Computed values

Task: estimate the DFT (PBEsol) result for PdNiSn2 in Pmc21 (uniaxial strain ∥ [010]: +3%).
Answer: longest center-to-vertex distance in the Sn coordination polyhedron 2.907 angstrom and average lateral strain -0.958 %

Q: What does DFT (PBE) give for CdZnSnO4 in Pmma ((001) biaxial strain, ε = -1.6%)?
A: The longest center-to-vertex distance in the Sn coordination polyhedron is 2.155 angstrom and the perpendicular strain ε_⊥ along the (001) normal is 1.894 %.

Q: What does DFT (PBE) give for SnBi in Cmce (uniaxial strain ∥ [010]: -1.5%)?
A: The longest center-to-vertex distance in the Sn coordination polyhedron is 3.720 angstrom and the average lateral strain is 0.548 %.

Task: estimate the DFT (PBE) result for SnGeSi4N8 in Pm (+0.8% biaxial strain in the (001) plane).
Answer: longest center-to-vertex distance in the Sn coordination polyhedron 2.039 angstrom and perpendicular strain ε_⊥ along the (001) normal -0.571 %

Q: What does r2SCAN meta-GGA give for Ag2CuSn in P21/m ((010) biaxial strain, ε = -1.5%)?
A: The longest center-to-vertex distance in the Sn coordination polyhedron is 3.247 angstrom and the perpendicular strain ε_⊥ along the (010) normal is 1.710 %.

Q: What does DFT (PBE) give for PbSnSTe in C2/m (uniaxial strain ∥ [010]: +1%)?
A: The longest center-to-vertex distance in the Sn coordination polyhedron is 3.226 angstrom and the average lateral strain is -0.318 %.

Q: What does DFT (PBE) give for ordered Sn0.75Ge0.25O2 in Cmmm (uniaxial strain ∥ [001]: -1%)?
A: The longest center-to-vertex distance in the Sn coordination polyhedron is 2.110 angstrom and the average lateral strain is 0.371 %.

Q: What does rev-vdW-DF2 give for PbSn3O4 in Cm (pressure: 1 GPa)?
A: The longest center-to-vertex distance in the Sn coordination polyhedron is 2.469 angstrom and the ΔV/V is -3.336 %.

Q: What does DFT (PBEsol) give for SrSnS3 in Pnma (uniaxial strain ∥ [100]: +4.5%)?
A: The longest center-to-vertex distance in the Sn coordination polyhedron is 2.624 angstrom and the average lateral strain is -1.331 %.

Q: What does PBE+D3(BJ) give for SnPtTe4 in P2/m (uniaxial strain ∥ [010]: +1%)?
A: The longest center-to-vertex distance in the Sn coordination polyhedron is 2.996 angstrom and the average lateral strain is -0.339 %.

Task: estimate the DFT (PBE) result for Sn3SiGe4 in Amm2 (+1.6% uniaxial strain along [001]).
Answer: longest center-to-vertex distance in the Sn coordination polyhedron 2.798 angstrom and average lateral strain -0.467 %

Task: estimate the rev-vdW-DF2 result for Sn2PI in Pmc21.
Answer: longest center-to-vertex distance in the Sn coordination polyhedron 2.670 angstrom